Computed values

formula, case, theory, remark, "log10 of the net rate per site in s⁻¹ at 150 °C, ignoring competing reactions", "log10 of the net rate per site in s⁻¹ at 250 °C, ignoring competing reactions", "log10 of the net rate per site in s⁻¹ at 350 °C, ignoring competing reactions"
clean (110) facet of Cu, "reaction [C4H9S]* + Hf(NMe2)4 → NMe2* + [C4H9S]Hf(NMe2)3 (Hf(NMe2)4 = tetrakis(dimethylamido)hafnium) at a full inhibitor layer of butanethiol (bound by BuSH → C4H9S* + ½ H2; 5.6 per nm²), surface cell area 1.08 nm², p = 10 Pa", transition-state theory on r²SCAN+rVV10, "not checked against measurements; a structure isn't fully relaxed; a surface atom is drawn up, over an unknown barrier; an inhibitor lifts off the surface, over an unknown barrier; from a constrained structure, not a true saddle; includes a rearrangement of the surface; the final products' energy is unknown; the top may be a constrained point on the way into the layer; with estimated vibrations", -31.4, -26.4, -23.0
a-Si3N4 with 4.3 NH2/nm² and 4.3 NH/nm², "reaction N-H* + HfCpCl3 → N-Hf(C5H5)Cl2* + HCl (HfCpCl3 = trichloro(cyclopentadienyl)hafnium) at a full inhibitor layer of acetic acid (bound by AcOH + NH2* → C2H3O2* + NH3; 4.3 per nm²), less one molecule per cell,, surface cell area 1.16 nm², p = 10 Pa", transition-state theory on ωB97M-V//r²SCAN+rVV10, not checked against measurements; its edge-sharing tetrahedra may be unusually reactive; one patch of a glass that a learned potential made; the slab has a lower form; with estimated vibrations, -8.9, -4.8, -3.7